1. Au9CuIn2 (space group P4/mmm), Ga substituting for Au (site 4 of 4), 1 in 18: AM05 (remark: doubtful: it includes the strain energy of another functional's geometry) energy of substitution -0.10 eV